A neutral In-on-Ga antisite (site 4 of 7) in InGa7TeSe7 (P3m1) (48-atom cell, from the pure elements) was studied in HSE06+D3(BJ) (remark: doubtful: it includes the strain energy of another functional's geometry), where its defect formation energy equals -0.01 eV. YScRu3Ni (R3m) was studied in PBEsol+DMFT, where its largest lasting moment of a d shell in the paramagnet equals 0.137 μB, its largest instantaneous moment of a d shell equals 1.536 μB and its mass enhancement of the quasiparticles equals 1.209.